Computed values

compound  symmetry  case  theory  remark  result
InGaBi2  C2/m  -  DFT (PBEsol)  -  wavenumber of the lowest-lying optical phonon at the Brillouin zone centre (negative if imaginary) 26.06 cm^-1
LaAuZn2In  I-4m2  -  DFT (PBEsol)  -  density of states within about 0.4 eV of the Fermi energy 0.634 states/eV per atom
Re3As7  Im-3m  germanium atom occupying an arsenic lattice site (next to 1 As and 3 Re), 1 out of 28  DFT (r2SCAN)  -  ΔE_sub -0.63 eV
BaPtTeO6 (11-20)  P312  7.9 Å thick film  hybrid DFT (HSE06)  doubtful: the cells may differ in a second way, such as a distortion that only some of them made, so their differences needn't come from the stated change  ionization potential 6.54 eV
Heusler Mn2VAl  Fm-3m  -  PET-OMat-S (machine-learned potential)  -  volume 12.3 Å³/atom
CaAg2Sn (100)  Pmmn  12.2 Å thick film  DFT (PBEsol)  -  workfunction 3.80 eV
Mg4RhNi (100)  I422  9.3 Å thick film  TM  doubtful: it includes the strain energy of another functional's geometry  specific surface energy 1.64 J/m2
Sc8SnGe3N2  Amm2  -  DFT (r2SCAN)  -  average distance between Ge and its 9 nearest neighbours 2.968 angstrom
In3Al5N8  Cm  neutral N vacancy (site 1 of 8), 48-atom cell, from the pure elements  DFT (PBEsol)  -  energy of formation 2.83 eV
Al4SnGeTe2  I-4  -  MACE-MPA-0 (machine-learned potential)  -  enthalpy of formation -0.14 eV per atom
ZrPt6Zn5 (010)  Cmmm  18.0 Å thick film  DFT (r2SCAN)  -  density of states within about 0.2 eV of the Fermi energy 0.398 states/eV per atom
IrAg2CuAl4 (11-20)  P3m1  4.2 Å thick film  hybrid DFT (HSE06)  -  calculated energy gap 0.00 eV